BaAuGe (No. 187) by PET-OMat-S (machine-learned potential) => heat of formation -0.66 eV per atom
Ca2SnI6 (No. 12) by optB86b-vdW (remark: doubtful: it includes the strain energy of another functional's geometry) => heat of formation -1.63 eV per atom
Ag2WSe4 (No. 121) by PET-OMat-S (machine-learned potential) (remark: doubtful: it includes the strain energy of another functional's geometry) => heat of formation -0.23 eV per atom
VMoSi4 (No. 12) by PET-OMAD-S (machine-learned potential) => heat of formation -0.57 eV per atom
Ti3InC2 (P63/mmc) by hybrid DFT (HSE06) => heat of formation -0.93 eV per atom
Al2Ge4O11 (No. 2) by r²SCAN+D3(BJ) => heat of formation -2.20 eV per atom
Ca2RuNi2 (No. 71) by PET-OMat-S (machine-learned potential) => heat of formation -0.07 eV per atom
Ta3Ti5 (No. 123) by hybrid DFT (HSE06) => heat of formation 0.16 eV per atom
Sr2ScO3H (No. 107) by MACE-MPA-0 (machine-learned potential) => heat of formation -2.67 eV per atom
YScIrNi (No. 216) by hybrid DFT (HSE06) (remark: doubtful: it includes the strain energy of another functional's geometry) => heat of formation -0.75 eV per atom
NbVAg8 (No. 65) by DFT (PBEsol) => heat of formation 0.14 eV per atom
Sr2GaO4 (No. 139) by DFT (PBEsol) => heat of formation -2.29 eV per atom